Computed values

1. NiCuSe2S2 (P2/m): PBEsol bulk modulus 98 GPa
2. triclinic LaMnFeIr2As12 (P-1, triclinic): PET-OMat-S (machine-learned potential) bulk modulus 121 GPa
3. ZrSnGe2O8 (C222): MACE-MPA-0 (machine-learned potential) bulk modulus 152 GPa
4. rhombohedral SnGe3I8 (R-3m, rhombohedral): rVV10 bulk modulus 19 GPa
5. Zr3TiLi4 (I4mm): PW91 bulk modulus 32 GPa
6. Ti2WSi2Ge4 (C2): PET-OMAD-S (machine-learned potential) bulk modulus 147 GPa
7. orthorhombic VW2N3 (Amm2, orthorhombic): PBE bulk modulus 355 GPa
8. ZnCdRh4O8 (F-43m): SevenNet-l3i5 (machine-learned potential) bulk modulus 163 GPa